Computed values

HSE06 run on MgBe3Se4 (P-4m2, no. 115) finished: magnetic moment = 0.00 Bohr magnetons per atom
r2SCAN+rVV10 run on Na2ZnI4 (Pnma, no. 62) finished: mass density = 4.06 g/cm^3, decomposition energy (negative if stable) = 8 meV/atom, E_coh = 2.52 eV per atom